Simulation summary

perovskite strontium germanate
functional: DFT-r2SCAN
r2SCAN λep at 0.05 e⁻/atom doping: 0.36
logarithmic moment ω_log of the r2SCAN Eliashberg spectral function at a doping level of 0.05 e⁻/atom: 55.7 meV
Tc (anisotropic, r2SCAN, 0.05 e⁻/atom doping): 1.3 K
superconducting critical temperature Tc with 0.05 added electrons per atom in r2SCAN: 1.3 K

rhombohedral AlSe (aluminum monoselenide) (R3m)
functional: DFT-r2SCAN
r2SCAN λep at 0.05 e⁻/atom doping: 0.74
logarithmic moment ω_log of the r2SCAN Eliashberg spectral function at a doping level of 0.05 e⁻/atom: 15.7 meV
Tc (anisotropic, r2SCAN, 0.05 e⁻/atom doping): 7.3 K
superconducting critical temperature Tc with 0.05 added electrons per atom in r2SCAN: 6.7 K